Simulation summary

ordered K0.5Na0.5Sr0.5Ca0.5I3 [R3, #146], uniaxial [11-20] strain of -1% / AM05 / calculated band gap: 4.38 eV